Within r2SCAN, Al1 S6 Y3 in Cmc21 is found to have a bulk over shear modulus of 2.14, a longitudinal sound speed of 5.67 km/s, a transverse sound speed of 3.04 km/s, a mean sound speed of 3.40 km/s, a Debye temperature of 356 K and a minimum lattice thermal conductivity of 0.81 W/(m K).
Ca8 Cu1 Zn2 in C2/m was studied in r2SCAN (remark: metallic, and in good metals electrons carry most of the heat), where its bulk over shear modulus equals 2.10, its longitudinal sound speed equals 3.99 km/s, its transverse sound speed equals 2.16 km/s, its mean sound speed equals 2.41 km/s, its Debye temperature equals 227 K and its minimum lattice thermal conductivity equals 0.46 W/(m K).
Yb2RuH6 in Fm-3m was studied in r2SCAN, where its bulk over shear modulus equals 1.54, its longitudinal sound speed equals 3.96 km/s, its transverse sound speed equals 2.34 km/s, its mean sound speed equals 2.59 km/s, its Debye temperature equals 357 K and its minimum lattice thermal conductivity equals 1.0 W/(m K).
La2 Pd2 Te1 in P4/mbm was studied in r2SCAN+rVV10 (remark: metallic, and in good metals electrons carry most of the heat), where its bulk over shear modulus equals 3.21, its longitudinal sound speed equals 3.68 km/s, its transverse sound speed equals 1.73 km/s, its mean sound speed equals 1.95 km/s, its Debye temperature equals 199 K and its minimum lattice thermal conductivity equals 0.47 W/(m K).
MgInVO4 in P41 was studied in r2SCAN+U, where its bulk over shear modulus equals 2.37, its longitudinal sound speed equals 6.98 km/s, its transverse sound speed equals 3.63 km/s, its mean sound speed equals 4.06 km/s, its Debye temperature equals 532 K and its minimum lattice thermal conductivity equals 1.5 W/(m K).
Within r2SCAN+U, Ge1 Mn2 O6 Zn1 in R3 is found to have a bulk over shear modulus of 2.64, a longitudinal sound speed of 6.92 km/s, a transverse sound speed of 3.47 km/s, a mean sound speed of 3.89 km/s, a Debye temperature of 535 K and a minimum lattice thermal conductivity of 1.6 W/(m K).
Within r2SCAN, BiSc(BO3)2 in R-3 is found to have a bulk over shear modulus of 2.36, a longitudinal sound speed of 6.61 km/s, a transverse sound speed of 3.44 km/s, a mean sound speed of 3.85 km/s, a Debye temperature of 509 K and a minimum lattice thermal conductivity of 1.5 W/(m K).
Within r2SCAN+rVV10, (C8H14N2)Cl2 in P-1 is found to have a bulk over shear modulus of 2.28, a longitudinal sound speed of 4.17 km/s, a transverse sound speed of 2.19 km/s, a mean sound speed of 2.45 km/s, a Debye temperature of 350 K and a minimum lattice thermal conductivity of 1.1 W/(m K).
Within r2SCAN, Al1 Ni1 S7 Sm3 in P63 is found to have a bulk over shear modulus of 1.88, a longitudinal sound speed of 4.78 km/s, a transverse sound speed of 2.66 km/s, a mean sound speed of 2.97 km/s, a Debye temperature of 319 K and a minimum lattice thermal conductivity of 0.73 W/(m K).
K2NiF4-type La2NiO4 was studied in r2SCAN+U, where its bulk over shear modulus equals 2.04, its longitudinal sound speed equals 6.13 km/s, its transverse sound speed equals 3.34 km/s, its mean sound speed equals 3.72 km/s, its Debye temperature equals 465 K and its minimum lattice thermal conductivity equals 1.3 W/(m K).
HgCd2Te3 in Cmc21 was studied in r2SCAN+rVV10, where its bulk over shear modulus equals 3.28, its longitudinal sound speed equals 3.05 km/s, its transverse sound speed equals 1.42 km/s, its mean sound speed equals 1.60 km/s, its Debye temperature equals 146 K and its minimum lattice thermal conductivity equals 0.31 W/(m K).
Ti4TaRu5 in P4/mmm was studied in r2SCAN (remark: metallic, and in good metals electrons carry most of the heat), where its bulk over shear modulus equals 2.05, its longitudinal sound speed equals 6.28 km/s, its transverse sound speed equals 3.41 km/s, its mean sound speed equals 3.81 km/s, its Debye temperature equals 463 K and its minimum lattice thermal conductivity equals 1.2 W/(m K).